Computed values

According to TM, BaMgAsBr (space group P4/nmm) has a mean electron mass of 0.32 electron masses.
According to HSE06, Ti2WNbRu4 (space group P4/mmm) has an energy of formation of -0.46 eV per atom.
At the mTASK level, AlGa3N2As2 (space group P3m1) (at 4 GPa) shows a computed band gap of 0.00 eV.
At the v2-sregTM level, cubic Ba₃InO (space group Pm-3m, no. 221) shows a density of states within about 0.2 eV of the Fermi level of 0.950 states/eV per atom.
According to r2SCAN+D3(BJ)-ATM, monoclinic ordered Rb₀.₂₅K₀.₅Na₀.₂₅Br (space group P2/m, no. 10) has a volume of 34.4 Å³ per atom.
At the optB88-vdW level, AlSnSbTe4 (space group R3m) (on the lattice of ScSnSbTe4) (remark: doubtful: the gap is so narrow that the bands may be crossed or inverted) shows a computed band gap of 0.04 eV.
According to PET-OMat-S (machine-learned potential), Y2MoAl3 (space group R-3m) has a lowest optical phonon at the zone centre (negative if imaginary) of 112.6 cm⁻¹.
According to optB86b-vdW, monoclinic V₃Zn₆Al₂Ga (space group C2/m, no. 12) (-2.25% (001) biaxial strain, out-of-plane dimension fixed) has a computed band gap of 0.00 eV.
According to r2SCAN, HfTiRuPtSb2 (space group Cc) (+1.6% uniaxial strain along [010]) has an energy relative to the unstrained cell of 2.817 meV/atom and a uniaxial stress, positive in tension of 2.810 GPa.
According to PET-OMat-S (machine-learned potential), triclinic Ca₄RuN₄ (space group P-1, no. 2) (remark: without LO-TO splitting) has a top optical phonon of 707 cm⁻¹.
According to r2SCAN, Sr2CaIn3Bi6 (space group C2/m) (+3% shear strain between [001] and [010]) has a lowest optical phonon at the zone centre (negative if imaginary) of 14.97 cm⁻¹.
According to r2SCAN, cubic Ca₂Ru (space group Fm-3m, no. 225) has a volume of 26.8 Å³ per atom.